compound, case, method, remark, q_Bader(attacked La) [e], QTAIM charge of the leaving O atom [e], net Bader charge on the reacting molecule's O [e], q_Bader(transferred H) [e]
glassy LaAlO3, "reaction La-O + H2O → La-OH + H-O of one molecule with one La-O bond, at one 2.5 Å bond picked as typical, with the attacked La bonded to 8 O, and the leaving O to 1 Al and 3 La at angles of 92°, 98° and 104° to the bond, at the transition state", r2SCAN+rVV10, a learned potential made the glass; other bonds change too; the attacked bond doesn't fully break; a higher saddle may lie on the way, 2.12, -1.49, -1.34, 0.60
amorphous La2Si2O7, "reaction La-O + H2O → La-OH + H-O of one molecule with one La-O bond, at one 2.75 Å bond picked for a low transition state, with the attacked La bonded to 8 O, and the leaving O to 1 Si and 2 La at angles of 92° and 98° to the bond, at the transition state", r2SCAN+rVV10, a learned potential made the glass; other bonds change too; the attacked bond doesn't fully break; the product is barely a minimum, 2.22, -1.52, -1.32, 0.62